DFT results

DFT-LDA gives Ca3 N8 Nb2 Zr2 (C2) a calculated band gap of 0.99 eV.

DFT (r2SCAN) gives B2 Ca2 Ge1 O7 (P-42_1m) a net moment of 0.00 μB/atom.